[r2SCAN+rVV10] hydroxylated α-Al2O3(0001), with 15.3 bridging OH per nm², reaction O-H* + Ni(iPr-amd)2 → O-Ni(iPr-amd)* + HiPr-amd (first ligand exchange; iPr-amd = N,N'-diisopropylacetamidinato), 1.37 nm² cell (remark: this method missed its lab check on barriers; a higher saddle may lie on the way; a spin crossing wasn't calculated; crowded by its periodic images): activation barrier (from the adsorbed state) = 0.60 eV, transition-state energy (relative to the separated reactants) = -0.88 eV, reverse barrier (from the adsorbed products) = 0.51 eV
[r2SCAN on HSE06 geometries] α-quartz silica (P3221, trigonal), hafnium-arsenic pair (Hf_{Si}–As_{Si}), charge 0, spin 1/2, about C1 symmetry, nucleus: Hf with 5 O at 1.91 to 2.84 Å, part of the defect, 3.24 Å from the atom with the most spin (remark: this charge is never the stable one; the isotropic part lacks core polarization): isotropic ¹⁷⁷Hf hyperfine coupling a = 1.33 MHz, axial ¹⁷⁷Hf hyperfine coupling b (A∥ = a + 2b) = 0.20 MHz
[HSE06 hybrid DFT] N on C's site with added H near the interface of nitrided SiO2 on the polar faces of 4H-SiC, 3.8 Å into the 4H-SiC from interface 1, the Si face, (0001), of 4H-SiC against nitrided SiO2 (remark: one site in one model; a metastable level; its depth differs with its charge; this method missed its lab check): transition level above valence band of 4H-SiC (+2/+1) = 2.15 eV, transition level above valence band of 4H-SiC (+1/0) = 0.74 eV
[HISS] Si dangling bond (backed by two Si and one O) with added Cl near the interface of SiO2 on Si0.75Ge0.25(001) strained to Si, 0.8 Å into the Si0.75Ge0.25 from interface 2 (remark: one site in one model; the site was built around H, so may be tight; a lower structure may be missing; not checked against measurements): passivation reaction energy (negative if exothermic) exchanging atoms with Cl2 molecules (Fermi level at mid-gap of Si0.75Ge0.25) = -1.50 eV, passivation reaction energy (negative if exothermic) from HCl, releasing 1/2 H2 (Fermi level at mid-gap of Si0.75Ge0.25) = -0.48 eV
[rev-vdW-DF2] Cu5 cluster on H-terminated Si(111) (one H per top Si atom), lowest form found, unreacted with the surface (remark: the same calculation in r2SCAN+rVV10 missed its lab check; an atom lies within the surface; includes the cost of raising sunken adatoms to the surface; includes a change of depth between the clusters; a larger cell may hold a lower, longer shape; rests on an intact structure that is metastable against reacting with the surface): energy to detach one atom as an isolated adatom = 0.55 eV
[RPBE] regular aluminum–tin bond near the interface of amorphous Al2O3 on SnO(001), 0.7 Å into the SnO from interface 1, total charge 0, reaction: Al-Sn + HF → Al-F + H-Sn (remark: one path at one site in one model; may include a change elsewhere in the stack; more than one step, with one saddle converged; not checked against measurements): energy of the transition state relative to the neutral site alone and HF in the gas = 2.31 eV
[HSE06 on r2SCAN+rVV10 geometries] wurtzite ZnO with Na on 4.17% of the cation sites and compensating vacancies on 2.08% of the O sites, stress-free, one quasi-random Zn46Na2O47 cell (remark: this method missed its lab check): calculated band gap (counting any defect levels) = 2.46 eV
[RPBE on rescaled r2SCAN geometries] Os2Al3 (I4/mmm), free-standing 0.75 nm diameter [100] nanowire, 10 atoms per repeat, as Al6Os4 (remark: functionals differ widely on its moments): density of states at the Fermi level = 0.881 states/(eV atom)
[HSE06 hybrid DFT] monoclinic HfO2 (P21/c), F on O's site next to La on Hf's site, charge +1, spin 1/2, on the O site with 3 Hf at a mean 2.08 Å, about C1 symmetry, nucleus: O with 1 O at 2.09 Å and 4 Hf at 2.21 to 2.46 Å, 2.09 Å from the atom with the most spin: principal ¹⁷O hyperfine value (smallest in size) = 0.37 MHz, principal ¹⁷O hyperfine value (middle in size) = -0.60 MHz, principal ¹⁷O hyperfine value (largest in size) = -221 MHz, core-polarization part of the isotropic ¹⁷O hyperfine coupling = 63.2 MHz
[transition-state theory with Eckart tunneling on PW6B95-D3(BJ)//ωB97X-D3(BJ)] SiH2I2 + TiCl4 → SiHClI2 + TiHCl3 (gas-phase ligand exchange) (remark: not checked against measurements; part of the path wasn't followed, so the barrier may be higher): log10 of the rate constant in cm³ molecule⁻¹ s⁻¹ (100 °C, high-pressure limit) = -28.7, log10 of the rate constant in cm³ molecule⁻¹ s⁻¹ (200 °C, high-pressure limit) = -25.8, log10 of the rate constant in cm³ molecule⁻¹ s⁻¹ (300 °C, high-pressure limit) = -23.9, log10 of the rate constant in cm³ molecule⁻¹ s⁻¹ (400 °C, high-pressure limit) = -22.6
[r2SCAN meta-GGA] amorphous 3:2:1 indium-gallium-zinc oxide, O atom (bonded to 2 In and 1 Ga; 3.70 Å from the defect) at interstitial H (charge -1; as a hydroxyl; nearest metals Ga at 2.5 Å, In at 2.6 Å, Zn at 2.6 Å, Zn at 3.0 Å and In at 3.1 Å) (remark: not checked against measurements; a learned potential made the glass; it may ionize in a larger cell; metals trap two of the electrons, and in HSE06 such forms are almost never as stable as charge +1; includes a lasting rearrangement of the glass; without the cell's charged background, about 0.2 eV higher per unit of positive charge; with the core hole its sign may differ): initial-state O 1s binding-energy shift (relative to its element's mean in the defect-free film) = 0.11 eV, initial-state O 1s binding-energy shift (relative to the same atom without the defect) = 0.03 eV
[rev-vdW-DF2] decomposition of surface-bound COOH to surface-bound CO2 and hydrogen adatom on Rh(100) (remark: this method missed its lab check): activation barrier from the adsorbed reactant = 1.04 eV